DFT results

formula; space group; functional; remark; NiCo₂Pd–NiCo₂Pt mixing energy (P3m1 endmembers as reference) [meV per atom]
monoclinic Ni-Co-Pd-Pt compound Ni₂Co₄PdPt; Pm, monoclinic; r²SCAN; doubtful: it includes the strain energy of another functional's geometry; -2.246